First-principles data

We ran PBEsol on HSE06 geometries on interstitial B in α-quartz SiO2 (space group P3221) (charge +2, spin 1/2, about C1 symmetry) (remark: this charge is never the stable one) and found that its total spin-up minus spin-down population of the B atoms is 0.70 electrons, its total spin-up minus spin-down population of the O atoms is 0.26 electrons and its total spin-up minus spin-down population of the Si atoms is 0.04 electrons.